Calculated properties

CaGa₃Ir(100) (I4mm) (d_slab = 6.3 Å) was studied in GGA-PBEsol, where its density of states within about 0.2 eV of the Fermi level equals 0.537 states/eV per atom.
Sr₄Zn (I4/m) was studied in vdW-DF3-opt1, where its density of states within about 0.2 eV of the Fermi level equals 1.246 states/eV per atom.
Within vdW-DF3-opt1, LaYRuCu (F-43m) is found to have a density of states within about 0.2 eV of the Fermi level of 0.682 states/eV per atom and a mean Fermi velocity of 4.565 10⁵ m/s.
Mg₄NbPd₅(101) (P4/mmm) (d_slab = 8.7 Å) was studied in r²SCAN, where its density of states within about 0.2 eV of the Fermi level equals 0.486 states/eV per atom.
Al₂Nb₂Ti₃(0001) (R3̄m) (d_slab = 13.3 Å) was studied in GGA-PBEsol, where its density of states within about 0.2 eV of the Fermi level equals 1.185 states/eV per atom.
CoV(101̄0) (P6₃/mmc) (d_slab = 8.1 Å) was studied in r²SCAN (remark: doubtful), where its density of states within about 0.2 eV of the Fermi level equals 0.992 states/eV per atom, its spin polarisation near the Fermi level equals -11.49 % and its largest spin moment on one atom equals 1.822 μB.
Within HSE, Ag₂GeSiSr (I4mm) is found to have a density of states within about 0.2 eV of the Fermi level of 0.255 states/eV per atom.
Within TM, C₅Ta₂Zr₃(100) (C2/m) (d_slab = 9.3 Å) is found to have a density of states within about 0.2 eV of the Fermi level of 0.557 states/eV per atom.
Within LDA, TaTi(100) (P4/nmm) (d_slab = 8.2 Å) is found to have a density of states within about 0.2 eV of the Fermi level of 1.462 states/eV per atom.
Within r²SCAN, Si₂Ta₂W(101) (P4/mbm) (d_slab = 12.4 Å) is found to have a density of states within about 0.2 eV of the Fermi level of 0.515 states/eV per atom.
The (010) surface of AuCuNi3Sn2 (Cm) (7.8 Å film) was studied in HSE, where its density of states within about 0.2 eV of the Fermi level equals 0.346 states/eV per atom.
Within r²SCAN+rVV10+SOC, AuCuGe₂La(100) (I4̄m2) (d_slab = 4.3 Å) is found to have a density of states within about 0.2 eV of the Fermi level of 0.332 states/eV per atom.
Fe₃Ni₂Pt (P4/mmm) was studied in HSEsol, where its density of states within about 0.2 eV of the Fermi level equals 0.378 states/eV per atom, its spin polarisation near the Fermi level equals -44.79 % and its largest spin moment on one atom equals 3.402 μB.
B₃W₂(100) (Imm2) (d_slab = 12.1 Å) was studied in HSE, where its density of states within about 0.2 eV of the Fermi level equals 0.197 states/eV per atom.
Cu₂PSe₄ (I4̄2m) was studied in HISS, where its density of states within about 0.2 eV of the Fermi level equals 0.684 states/eV per atom.
Within r²SCAN+rVV10, Hf2TiCrN4 (I-4m2) is found to have a density of states within about 0.2 eV of the Fermi level of 0.374 states/eV per atom, a spin polarisation near the Fermi level of 21.39 % and a largest spin moment on one atom of 2.789 μB.
FeRhTaZn(110) (F4̄3m) (d_slab = 4.2 Å) was studied in vdW-DF, where its density of states within about 0.2 eV of the Fermi level equals 0.873 states/eV per atom, its spin polarisation near the Fermi level equals -49.96 % and its largest spin moment on one atom equals 1.848 μB.
Within r²SCAN, the (110) surface of Ti3ZnAl (Cmcm) (7.6 Å film) is found to have a density of states within about 0.2 eV of the Fermi level of 1.074 states/eV per atom.
Ba₃CaSr₂(100) (Cmmm) (d_slab = 16.6 Å) was studied in SG4 (remark: doubtful), where its density of states within about 0.2 eV of the Fermi level equals 1.377 states/eV per atom.
MoNb₆Ru (I4/mmm) was studied in GGA-PBEsol, where its density of states within about 0.2 eV of the Fermi level equals 0.631 states/eV per atom, its shear modulus (Hill average) equals 84.19 GPa, its Young's modulus (Hill average) equals 223.4 GPa, its elastic constant C11 equals 323.2 GPa, its elastic constant C12 equals 187.6 GPa and its elastic constant C13 equals 141.7 GPa.
CaRu₄Y₅(110) (P4/mmm) (d_slab = 9.6 Å) was studied in GGA-PBEsol, where its density of states within about 0.2 eV of the Fermi level equals 0.931 states/eV per atom.
Hf₂Zr₇(101̄0) (P6̄2m) (d_slab = 7.5 Å) was studied in HSE, where its density of states within about 0.2 eV of the Fermi level equals 1.240 states/eV per atom.
Ca₃Ga₄Si₂(110) (C2/m) (d_slab = 7.8 Å) was studied in LDA, where its density of states within about 0.2 eV of the Fermi level equals 0.520 states/eV per atom.
A (100) film of HfIr₂Sc (≈9-Å-thick layer, film plane {110} in the underlying cubic frame, outermost Ir exchanged for Pt) was studied in LDA, where its density of states within about 0.2 eV of the Fermi level equals 0.535 states/eV per atom.
Within BLYP, a (11-20) film of Pd₂SbY (~11 Å thick, indexed on the ordered crystal's axes, outermost Pd replaced by Au) is found to have a density of states within about 0.2 eV of the Fermi level of 0.522 states/eV per atom.
InPdPtZr (F4̄3m) was studied in GGA-PBEsol, where its density of states within about 0.2 eV of the Fermi level equals 0.631 states/eV per atom, its mean Fermi velocity equals 4.403 10⁵ m/s, its shear modulus (Hill average) equals 32.37 GPa, its Young's modulus (Hill average) equals 91.34 GPa, its elastic constant C11 equals 184.4 GPa and its elastic constant C12 equals 163.4 GPa.
Within r²SCAN+SOC, Cu₃Pt₄ (I4/mmm) is found to have a density of states within about 0.2 eV of the Fermi level of 0.762 states/eV per atom.
Within r²SCAN+SOC, PdSr₂(101) (I4/mcm) (d_slab = 10.1 Å) is found to have a density of states within about 0.2 eV of the Fermi level of 0.599 states/eV per atom.
A (110) film of AgAuMgY (about 7 Å thick, with mercury in place of the outermost silver) was studied in LDA, where its density of states within about 0.2 eV of the Fermi level equals 0.728 states/eV per atom.
Within GGA-PBEsol, a (100) film of AgMgSr (~8 Å thick, indexed on the ordered crystal's axes, outermost Ag replaced by Pt) (remark: doubtful) is found to have a density of states within about 0.2 eV of the Fermi level of 0.631 states/eV per atom.
Within AM05, NbSbSi(100) (P4/nmm) (d_slab = 7.3 Å) is found to have a density of states within about 0.2 eV of the Fermi level of 0.647 states/eV per atom.
Within HSE, CoHf₂Sn(100) (P2₁/m) (d_slab = 16.3 Å) is found to have a density of states within about 0.2 eV of the Fermi level of 0.505 states/eV per atom.